DFT results

CN2OSr2 (space group No. 166) / WC (remark: doubtful: it includes the strain energy of another functional's geometry) / formation energy: -1.52 eV/atom